DFT results

Calculations on a (112̄0)-oriented surface of InScZnO₄ (R3m) (film thickness 6.8 Å) with PW91 yield an ionization potential of 5.39 eV.